When Lu substituting for La in La2Au3GaAl4 (space group C222) (1 in 6) is calculated with SevenNet-l3i5 (machine-learned potential), the substitution energy is 0.8 eV.